{"compound": "alpha-quartz SiO2", "space_group": "P3221", "system": "Mg on Si's site next to N on O's site, in its lowest form at each charge", "method": "r2SCAN", "remark": "depends on the cell's size; not checked against measurements", "defect relaxation volume in charge state +1 at EF = E_VBM [Å^3]": -10.2, "relaxation volume in charge state +1 with the Fermi level at the conduction band minimum [Å^3]": 4.7}
{"compound": "molybdenum", "space_group": "Im-3m, #229", "system": "ordered substitutional alloy with Se occupying 1/16 of the Mo sites, neutral Mo15Se cell of symmetry Pm-3m, in tension along [100], other stresses relaxed", "method": "r2SCAN", "ε_trans along [010] at ε_axial = +1% [%]": -0.3, "ε_trans along [010] at ε_axial = +2.5% [%]": -0.7, "ε_trans along [010] at ε_axial = +5% [%]": -1.5, "ε_trans along [010] at ε_axial = +7.5% [%]": -2.1, "ε_trans along [010] at ε_axial = +10% [%]": -2.9, "ε_trans along [010] at ε_axial = +12.5% [%]": -3.7}